First-principles data

isolated Rh adatom on Pd(111) | DFT-PBEsol | nearest-neighbour distance to Pd at the preferred adsorption site 2.46 angstrom | adatom height at the lowest-energy site, relative to the outermost atom of the clean surface 1.80 angstrom | Bader charge at the lowest-energy site 0.13 e | absolute value of the Hirshfeld-projected spin moment on the adatom, most stable site 1.09 Bohr magnetons | hcp−fcc hollow-site energy difference 0.010 eV